According to r²SCAN, BaBi₂Pd₅ [Immm, No. 71] has a real part ε_1 of the complex permittivity for 633 nm light of -3.5 and an imaginary part of the relative permittivity at 633 nm of 15.
According to HSE, AuBaTe₃Y [Cmcm, No. 63] has a calculated band gap E_g of 1.18 eV.
According to r²SCAN, GdPd2Si [Pnma] has a DOS(E_F) of 0.40 per eV per atom.
At the r²SCAN level, CuAlSe2 [R3m] shows an ε_2^inter(3 eV) of 3.7 and an ε_2^inter(5 eV) of 7.1.
According to HSE, KCrBrCl2 [P4/mmm] has a maximum absolute local magnetic moment on Cr (atomic-sphere integration) of 3.50 μ_B.
According to r²SCAN, AuMnNNi₂ [P4/mmm, No. 123] has a number of electrons in occupied 3d states per Mn atom of 5.4, a mean energy of the filled manganese 3d states measured from the Fermi level of -3.28 eV, a number of electrons in occupied 3d states per Ni atom of 8.8, a mean energy of the filled nickel 3d states measured from the Fermi level of -1.71 eV, a number of electrons in occupied 5d states per Au atom of 9.7 and a mean energy of the filled gold 5d states measured from the Fermi level of -4.97 eV.
According to r²SCAN, Li₃Mg₂O₆Re [C2/m, No. 12] has a main component V_zz of the EFG tensor at Mg of 0.36 ×10²¹ V/m², a quadrupole asymmetry parameter for magnesium of 0.40, a Mg quadrupolar coupling constant C_Q (absolute value) of 1.75 MHz, a highest zero-field quadrupole resonance frequency of the Mg nuclei of 0.511 MHz, a main component V_zz of the EFG tensor at Re of -18.0 ×10²¹ V/m² and a quadrupole asymmetry parameter for rhenium of 0.43.
According to r²SCAN+U, Ca2YMoO6 [P21/c] has a site-averaged Mo spin moment (incl. induced contributions) of 1 μ_B.